First-principles data

Crystal  System  Method  CN_eff(Y)  Mean bond length around Y [Å]  CN_eff(Hf)  Mean bond length around Hf [Å]  CN_eff(Zr)  Mean bond length around Zr [Å]
Hf0.5Zr0.5O2:(Y,F) in the polar Pca2₁ phase, 3.12% cation-site Y and 1.56% anion-site F  stress-free, Zr16Hf15YO63F SQS supercell, one configuration  r2SCAN+rVV10  6.9  2.246  6.8  2.134  6.7  2.146